First-principles data

PdZn5 in Cmmm, #65, (010)-oriented surface, thickness t = 5.8 Å by r2SCAN -> ⟨dNN⟩ 2.680 Å, film thickness t from the outermost nuclear positions 3.885 Å, minimum distance between any two atoms 2.680 Å
hematite (diiron trioxide), (11-20)-oriented surface, thickness t = 9.4 Å by r2SCAN -> ⟨dNN⟩ 1.884 Å, film thickness t from the outermost nuclear positions 9.779 Å, minimum distance between any two atoms 1.788 Å